First-principles data

amorphous multicomponent oxide with In, Ga and Zn cations in a mole ratio of 1:1:4, In atom (bonded to 5 O; 3.91 Å from the defect) at interstitial H (charge +1; as a hydroxyl; nearest metals Zn at 2.4 Å, Zn at 2.4 Å, Zn at 2.4 Å, Zn at 2.6 Å and In at 2.7 Å) / r2SCAN (remark: such values missed their lab check, which had only other elements; a learned potential made the glass; includes a lasting rearrangement of the glass) / ¹¹⁵In quadrupole coupling C_Q (eQV_zz/h): -182 MHz / EFG asymmetry parameter η: 0.13
gas-phase dissociative ionization e⁻ + Ru(CO)2(tBu-dad) → Ru(CO)(tBu-dad)⁺ (rearranged) + CO + 2 e⁻, tBu-dad: 1,4-di-tert-butyl-1,4-diazabutadiene / r²SCAN-D4//ωB97X-D3(BJ) (remark: not checked against measurements; a ground state's spin is unsure) / 0 K thermochemical threshold energy: 8.23 eV